Calculated properties

Calculations on thermal ALD of Ru on Ru(0001) from Ru(chd)(CO)3, then HI, then H2 (doses: 10 Pa for 2 s then 100 Pa for 10 s then 100 Pa for 10 s, with 5 s purges, chd: 1,3-cyclohexadiene) with a mean-field microkinetic model on r2SCAN+rVV10//rev-vdW-DF2 (worse than guessing on published processes) (remark: this model missed its lab check; the model has no sink for the precursor's carbon, so any that stays limits growth; unlimited, CVD-like growth from an endless supply of gas, with solid C favoured) yield a net Ru growth per cycle (100 °C) of 0.19 atoms/nm², a net Ru growth per cycle (200 °C) of 190 atoms/nm², a net Ru growth per cycle (300 °C) of 25000 atoms/nm² and a net Ru growth per cycle (400 °C) of 120000 atoms/nm².